* a shorted capacitor of polar (Pca21) Hf0.5Zr0.5O2 (001) between Ti-ended TiN(111) electrodes, 8 cation planes thick, ordered alloy, rock-salt TiN strained to fit the film, abrupt single-domain model, polarization counted from cubic fluorite, with 1/2 O removed for each outermost cation at its top interface, polarized toward the top interface: r2SCAN+rVV10 (remark: not checked against measurements; the film became distorted at an interface; the reference film became distorted at an interface) Φ_n(top interface) − Φ_n(stoichiometric top interface) 0.12 eV
* a shorted capacitor of polar (Pca21) Hf0.5Zr0.5O2 (111) between Ru(0001) electrodes, 6 cation planes thick, ordered alloy, hcp Ru strained to fit the film, abrupt single-domain model, polarization counted from cubic fluorite, with W in place of all the outermost cations and 1 O added for each outermost cation at its top interface, polarized away from the top interface: RPBE on r2SCAN+rVV10 geometries (remark: not checked against measurements; the film became distorted at an interface) Φ_n(top interface) − Φ_n(stoichiometric top interface) -0.05 eV